1. CaPt2SnSi in P4/nmm: r2SCAN ratio of absorption cross-section to particle volume for a small sphere suspended in water at wavelengths of 400 to 700 nm 28 μm²/μm³, ratio of absorption cross-section to particle volume for a small sphere suspended in water at wavelengths of 700 to 1350 nm 5.1 μm²/μm³
2. CaPd5Sb2 in Immm: r2SCAN E_form -0.56 eV per atom
3. Al2Cu2Y in I4/mmm: r2SCAN spectral extent of optical hyperbolicity 0.00 eV, average interband dielectric loss factor ε″ over the 800–2500 nm band 27
4. NiSc2S in Cmcm: r2SCAN unscreened free-carrier plasma energy ħω_p 3.29 eV, minimum unscreened plasma energy over polarizations 1.53 eV, lowest plasmon energy 12.49 eV, plasmonic quality factor −ε1/ε2 at 633 nm 0.21, fraction of incident sunlight absorbed by an opaque specimen 46 %, visible light transmission (VLT) through a 10 nm film 40 %
5. PuMgK2Se4 in P2/m: HSE06 calculated minimum direct band gap 1.58 eV
6. Pd2NiSc4 in R-3m: r2SCAN Sc 3d partial density of states at the Fermi level per eV per Sc atom 0.72, Ni 3d partial density of states at the Fermi level per eV per Ni atom 0.51, Pd 4d partial density of states at the Fermi level per eV per Pd atom 0.16
7. InIr2Sr2Si in P4mm: r2SCAN average interband dielectric loss factor ε″ over the 800–2500 nm band 15
8. CaNiAl4 in Cmcm: r2SCAN (ρλ)_max (worst transport axis) 23.7 ×10⁻¹⁶ Ω m²
9. Sc3MgY3Se8 in R-3m: r2SCAN E_form -1.93 eV per atom
10. MoRu6Al5 in Immm: r2SCAN mean atoms-in-molecules (AIM) basin volume for Mo 12.6 Å³, mean atoms-in-molecules (AIM) basin volume for Ru 20.7 Å³, mean atoms-in-molecules (AIM) basin volume for Al 5.1 Å³
11. NiMn3As4 in P2/m: r2SCAN density of states at the Fermi level 0.59 per eV per atom
12. AgKSiAs2 in Cmme: r2SCAN+rVV10 3p orbital population per K atom (occupied states) 6.0, mean energy of the filled potassium 3p states measured from the valence band edge -15.19 eV, 4d orbital population per Ag atom (occupied states) 9.8, mean energy of the filled silver 4d states measured from the valence band edge -4.46 eV, 3p orbital population per Si atom (occupied states) 2.4, 4s orbital population per As atom (occupied states) 1.7
13. CaGa2Al2 in P4/nmm: r2SCAN average interband dielectric loss factor ε″ over the 800–2500 nm band 20
14. PmLaBr5 in P21/m: r2SCAN+rVV10 shifted to the HSE06 gap static refractive index n(0) 2.35, ion-clamped dielectric constant 5.54, n at 589 nm 2.23, static electronic birefringence 0.374, optical birefringence at 589 nm 0.284, photon energy hν at the 1 per micron onset of direct absorption 1.10 eV
15. Fe2TaHf in P4/mmm: r2SCAN interband contribution to ε2 at 0.5 eV 53, interband contribution to ε2 at 0.75 eV 28, interband contribution to ε2 at 1 eV 29, interband contribution to ε2 at 1.25 eV 24, interband contribution to ε2 at 1.5 eV 24, interband contribution to ε2 at 2 eV 25
16. Ba3Pd7Ag2 in R-3m: r2SCAN (remark: metallic, and in good metals electrons carry most of the heat) ratio of bulk modulus to shear modulus 2.86, vl 3.74 km/s, transverse speed of sound 1.82 km/s, average sound velocity 2.05 km/s, Debye characteristic temperature 221 K, κL,min 0.54 W/(m K)